First-principles data

When the gas-phase reaction AlMe2(NEt2) → AlMe2 + NEt2 is calculated with a collision-limit estimate on PBE0-D3(BJ) (remark: not checked against measurements), the log10 of an upper bound on the high-pressure rate constant in s⁻¹ at 200 °C is -21.2, the log10 of an upper bound on the high-pressure rate constant in s⁻¹ at 300 °C is -14.1 and the log10 of an upper bound on the high-pressure rate constant in s⁻¹ at 400 °C is -9.1. We ran a collision-limit estimate on r2SCAN-D4//PBE0-D3(BJ) on the gas-phase reaction AlH3(py) → AlH3 + pyridine (py: pyridine) (remark: not checked against measurements) and found that its log10 of an upper bound on the high-pressure rate constant in s⁻¹ at 200 °C is 2.0, its log10 of an upper bound on the high-pressure rate constant in s⁻¹ at 300 °C is 4.5 and its log10 of an upper bound on the high-pressure rate constant in s⁻¹ at 400 °C is 6.2. We ran a collision-limit estimate on CCSD(T)//PBE0-D3(BJ) on the gas-phase reaction GaH3(NCMe) → GaH3 + MeCN (NCMe: acetonitrile) (remark: not checked against measurements) and found that its log10 of an upper bound on the high-pressure rate constant in s⁻¹ at 200 °C is 9.9, its log10 of an upper bound on the high-pressure rate constant in s⁻¹ at 300 °C is 11.1 and its log10 of an upper bound on the high-pressure rate constant in s⁻¹ at 400 °C is 11.8. When the gas-phase reaction Hf(NMe2)3(OtBu) → Hf(NMe2)2(OtBu) + NMe2 is calculated with a collision-limit estimate on ωB97M-V//PBE0-D3(BJ) (remark: not checked against measurements), the log10 of an upper bound on the high-pressure rate constant in s⁻¹ at 200 °C is -23.2, the log10 of an upper bound on the high-pressure rate constant in s⁻¹ at 300 °C is -15.7 and the log10 of an upper bound on the high-pressure rate constant in s⁻¹ at 400 °C is -10.5. When the gas-phase reaction TeH(iBu) → TeH + iBu is calculated with a collision-limit estimate on r2SCAN-D4//PBE0-D3(BJ) (remark: not checked against measurements; spin-orbit coupling is treated only roughly), the log10 of an upper bound on the high-pressure rate constant in s⁻¹ at 200 °C is -3.6, the log10 of an upper bound on the high-pressure rate constant in s⁻¹ at 300 °C is 0.2 and the log10 of an upper bound on the high-pressure rate constant in s⁻¹ at 400 °C is 2.8. When the gas-phase reaction Se(OH) → Se + OH is calculated with a collision-limit estimate on PBE0-D3(BJ) (remark: not checked against measurements), the log10 of an upper bound on the high-pressure rate constant in s⁻¹ at 200 °C is -14.6, the log10 of an upper bound on the high-pressure rate constant in s⁻¹ at 300 °C is -9.3 and the log10 of an upper bound on the high-pressure rate constant in s⁻¹ at 400 °C is -5.6. When the gas-phase reaction Zr(SiH3)Cl3 → ZrCl3 + SiH3 is calculated with a collision-limit estimate on ωB97M-V//PBE0-D3(BJ) (remark: not checked against measurements), the log10 of an upper bound on the high-pressure rate constant in s⁻¹ at 200 °C is -7.1, the log10 of an upper bound on the high-pressure rate constant in s⁻¹ at 300 °C is -2.8 and the log10 of an upper bound on the high-pressure rate constant in s⁻¹ at 400 °C is 0.3. We ran a collision-limit estimate on ωB97M-V//PBE0-D3(BJ) on the gas-phase reaction AsMe2Cl → AsMe2 + Cl (remark: not checked against measurements) and found that its log10 of an upper bound on the high-pressure rate constant in s⁻¹ at 200 °C is -20.5, its log10 of an upper bound on the high-pressure rate constant in s⁻¹ at 300 °C is -14.1 and its log10 of an upper bound on the high-pressure rate constant in s⁻¹ at 400 °C is -9.5. When the gas-phase reaction Mo(NEtMe)6 → Mo(NEtMe)5 + NEtMe is calculated with a collision-limit estimate on PBE0-D3(BJ) (remark: not checked against measurements; the functionals disagree widely; at the collision or kT/h limit), the log10 of an upper bound on the high-pressure rate constant in s⁻¹ at 400 °C is 13.1. When the gas-phase reaction MoCpH(CO)3 → MoH(CO)3 + Cp is calculated with a collision-limit estimate on r2SCAN-D4//PBE0-D3(BJ) (remark: not checked against measurements), the log10 of an upper bound on the high-pressure rate constant in s⁻¹ at 200 °C is -30.4, the log10 of an upper bound on the high-pressure rate constant in s⁻¹ at 300 °C is -21.4 and the log10 of an upper bound on the high-pressure rate constant in s⁻¹ at 400 °C is -15.1. We ran a collision-limit estimate on CCSD(T)//PBE0-D3(BJ) on the gas-phase reaction GaH3(PMe3) → GaH3 + PMe3 (remark: not checked against measurements) and found that its log10 of an upper bound on the high-pressure rate constant in s⁻¹ at 200 °C is 6.2, its log10 of an upper bound on the high-pressure rate constant in s⁻¹ at 300 °C is 8.1 and its log10 of an upper bound on the high-pressure rate constant in s⁻¹ at 400 °C is 9.4. When the gas-phase reaction AlH2(OSiMe3) → AlH2 + OSiMe3 is calculated with a collision-limit estimate on ωB97M(2)//PBE0-D3(BJ) (remark: not checked against measurements), the log10 of an upper bound on the high-pressure rate constant in s⁻¹ at 200 °C is -44.8, the log10 of an upper bound on the high-pressure rate constant in s⁻¹ at 300 °C is -33.9 and the log10 of an upper bound on the high-pressure rate constant in s⁻¹ at 400 °C is -26.2. When the gas-phase reaction Si(nBu)(OMe)3 → Si(OMe)3 + nBu is calculated with a collision-limit estimate on ωB97M(2)//PBE0-D3(BJ) (remark: not checked against measurements), the log10 of an upper bound on the high-pressure rate constant in s⁻¹ at 200 °C is -23.3, the log10 of an upper bound on the high-pressure rate constant in s⁻¹ at 300 °C is -15.6 and the log10 of an upper bound on the high-pressure rate constant in s⁻¹ at 400 °C is -10.2. We ran a collision-limit estimate on ωB97M-V//PBE0-D3(BJ) on the gas-phase reaction La(OtBu)3 → La(OtBu)2 + OtBu (remark: not checked against measurements) and found that its log10 of an upper bound on the high-pressure rate constant in s⁻¹ at 200 °C is -31.1, its log10 of an upper bound on the high-pressure rate constant in s⁻¹ at 300 °C is -22.2 and its log10 of an upper bound on the high-pressure rate constant in s⁻¹ at 400 °C is -15.9. We ran a collision-limit estimate on CCSD(T)//PBE0-D3(BJ) on the gas-phase reaction TiH2 → TiH + H (remark: not checked against measurements; a large T1 diagnostic) and found that its log10 of an upper bound on the high-pressure rate constant in s⁻¹ at 200 °C is -14.7, its log10 of an upper bound on the high-pressure rate constant in s⁻¹ at 300 °C is -9.4 and its log10 of an upper bound on the high-pressure rate constant in s⁻¹ at 400 °C is -5.6. We ran a collision-limit estimate on ωB97M-V//PBE0-D3(BJ) on the gas-phase reaction GaMe3(OH2) → GaMe3 + H2O (remark: not checked against measurements) and found that its log10 of an upper bound on the high-pressure rate constant in s⁻¹ at 200 °C is 12.2 and its log10 of an upper bound on the high-pressure rate constant in s⁻¹ at 300 °C is 12.9. When the gas-phase reaction Sc(NH2)3 → Sc(NH2)2 + NH2 is calculated with a collision-limit estimate on PBE0-D3(BJ) (remark: not checked against measurements), the log10 of an upper bound on the high-pressure rate constant in s⁻¹ at 200 °C is -26.9, the log10 of an upper bound on the high-pressure rate constant in s⁻¹ at 300 °C is -19.0 and the log10 of an upper bound on the high-pressure rate constant in s⁻¹ at 400 °C is -13.5. We ran a collision-limit estimate on r2SCAN-D4//PBE0-D3(BJ) on the gas-phase reaction Cu(acac)(C2Me2) → Cu(acac) + butyne (C2Me2: 2-butyne, acac: acetylacetonato, butyne: 2-butyne) (remark: not checked against measurements) and found that its log10 of an upper bound on the high-pressure rate constant in s⁻¹ at 200 °C is -3.0, its log10 of an upper bound on the high-pressure rate constant in s⁻¹ at 300 °C is 0.8 and its log10 of an upper bound on the high-pressure rate constant in s⁻¹ at 400 °C is 3.4. When the gas-phase reaction ZnH(OMe) → ZnH + OMe is calculated with a collision-limit estimate on PBE0-D3(BJ) (remark: not checked against measurements), the log10 of an upper bound on the high-pressure rate constant in s⁻¹ at 200 °C is -20.0, the log10 of an upper bound on the high-pressure rate constant in s⁻¹ at 300 °C is -13.5 and the log10 of an upper bound on the high-pressure rate constant in s⁻¹ at 400 °C is -8.9. When the gas-phase reaction VI4 → VI3 + I is calculated with a collision-limit estimate on ωB97M(2)//PBE0-D3(BJ) (remark: not checked against measurements), the log10 of an upper bound on the high-pressure rate constant in s⁻¹ at 200 °C is -7.8, the log10 of an upper bound on the high-pressure rate constant in s⁻¹ at 300 °C is -3.3 and the log10 of an upper bound on the high-pressure rate constant in s⁻¹ at 400 °C is -0.2. We ran a collision-limit estimate on r2SCAN-D4//PBE0-D3(BJ) on the gas-phase reaction Si(nPr)Cl3 → SiCl3 + nPr (remark: not checked against measurements) and found that its log10 of an upper bound on the high-pressure rate constant in s⁻¹ at 200 °C is -18.0, its log10 of an upper bound on the high-pressure rate constant in s⁻¹ at 300 °C is -11.3 and its log10 of an upper bound on the high-pressure rate constant in s⁻¹ at 400 °C is -6.6. When the gas-phase reaction ZnCl(NHEt) → ZnCl + NHEt is calculated with a collision-limit estimate on r2SCAN-D4//PBE0-D3(BJ) (remark: not checked against measurements), the log10 of an upper bound on the high-pressure rate constant in s⁻¹ at 200 °C is -14.1, the log10 of an upper bound on the high-pressure rate constant in s⁻¹ at 300 °C is -8.5 and the log10 of an upper bound on the high-pressure rate constant in s⁻¹ at 400 °C is -4.5. When the gas-phase reaction TiH4 → TiH3 + H is calculated with a collision-limit estimate on CCSD(T)//PBE0-D3(BJ) (remark: not checked against measurements), the log10 of an upper bound on the high-pressure rate constant in s⁻¹ at 200 °C is -8.9, the log10 of an upper bound on the high-pressure rate constant in s⁻¹ at 300 °C is -4.4 and the log10 of an upper bound on the high-pressure rate constant in s⁻¹ at 400 °C is -1.2. We ran a collision-limit estimate on PBE0-D3(BJ) on the gas-phase reaction BH3(NH2Me) → BH3 + MeNH2 (remark: not checked against measurements) and found that its log10 of an upper bound on the high-pressure rate constant in s⁻¹ at 200 °C is 1.1, its log10 of an upper bound on the high-pressure rate constant in s⁻¹ at 300 °C is 4.0 and its log10 of an upper bound on the high-pressure rate constant in s⁻¹ at 400 °C is 6.0. When the gas-phase reaction W(nPr)Cl5 → WCl5 + nPr is calculated with a collision-limit estimate on ωB97M(2)//PBE0-D3(BJ) (remark: not checked against measurements; spin-orbit coupling is treated only roughly), the log10 of an upper bound on the high-pressure rate constant in s⁻¹ at 200 °C is 7.5, the log10 of an upper bound on the high-pressure rate constant in s⁻¹ at 300 °C is 9.7 and the log10 of an upper bound on the high-pressure rate constant in s⁻¹ at 400 °C is 11.2. We ran a collision-limit estimate on ωB97M-V//PBE0-D3(BJ) on the gas-phase reaction Sr(NEt2)2 → Sr(NEt2) + NEt2 (remark: not checked against measurements) and found that its log10 of an upper bound on the high-pressure rate constant in s⁻¹ at 200 °C is -11.0, its log10 of an upper bound on the high-pressure rate constant in s⁻¹ at 300 °C is -5.8 and its log10 of an upper bound on the high-pressure rate constant in s⁻¹ at 400 °C is -2.1. When the gas-phase reaction SiCl3(Me-amd) → SiCl2(Me-amd) + Cl (Me-amd: N,N'-dimethylacetamidinato) is calculated with a collision-limit estimate on CCSD(T)//PBE0-D3(BJ) (remark: not checked against measurements), the log10 of an upper bound on the high-pressure rate constant in s⁻¹ at 200 °C is -31.5, the log10 of an upper bound on the high-pressure rate constant in s⁻¹ at 300 °C is -23.0 and the log10 of an upper bound on the high-pressure rate constant in s⁻¹ at 400 °C is -16.9. We ran a collision-limit estimate on ωB97M-V//PBE0-D3(BJ) on the gas-phase reaction Si(nPr)F3 → SiF3 + nPr (remark: not checked against measurements) and found that its log10 of an upper bound on the high-pressure rate constant in s⁻¹ at 200 °C is -26.2, its log10 of an upper bound on the high-pressure rate constant in s⁻¹ at 300 °C is -18.1 and its log10 of an upper bound on the high-pressure rate constant in s⁻¹ at 400 °C is -12.5. We ran a collision-limit estimate on CCSD(T)//PBE0-D3(BJ) on the gas-phase reaction MoCl5(NMe2) → MoCl5 + NMe2 (remark: not checked against measurements) and found that its log10 of an upper bound on the high-pressure rate constant in s⁻¹ at 200 °C is 1.6, its log10 of an upper bound on the high-pressure rate constant in s⁻¹ at 300 °C is 4.7 and its log10 of an upper bound on the high-pressure rate constant in s⁻¹ at 400 °C is 6.9. We ran a collision-limit estimate on ωB97M-V//PBE0-D3(BJ) on the gas-phase reaction MoO2(NMe2)2 → MoO2(NMe2) + NMe2 (remark: not checked against measurements) and found that its log10 of an upper bound on the high-pressure rate constant in s⁻¹ at 200 °C is -14.7, its log10 of an upper bound on the high-pressure rate constant in s⁻¹ at 300 °C is -8.6 and its log10 of an upper bound on the high-pressure rate constant in s⁻¹ at 400 °C is -4.4. We ran a collision-limit estimate on ωB97M-V//PBE0-D3(BJ) on the gas-phase reaction GeMe3(NHtBu) → GeMe3 + NHtBu (remark: not checked against measurements) and found that its log10 of an upper bound on the high-pressure rate constant in s⁻¹ at 200 °C is -17.9, its log10 of an upper bound on the high-pressure rate constant in s⁻¹ at 300 °C is -11.3 and its log10 of an upper bound on the high-pressure rate constant in s⁻¹ at 400 °C is -6.7. We ran a collision-limit estimate on PBE0-D3(BJ) on the gas-phase reaction Se(CF3)Cl → SeCl + CF3 (remark: not checked against measurements) and found that its log10 of an upper bound on the high-pressure rate constant in s⁻¹ at 200 °C is -7.7, its log10 of an upper bound on the high-pressure rate constant in s⁻¹ at 300 °C is -3.2 and its log10 of an upper bound on the high-pressure rate constant in s⁻¹ at 400 °C is 0.0.